First-principles data

S solute at the Rh Σ5(210)[001] STGB (fcc), interstitial, 1.24 solute atoms per nm² by r²SCAN → shortest S-Rh distance 2.19 Å, Bader charge of the S solute -0.29 e, expansion normal to the boundary, relative to the clean one 0.15 Å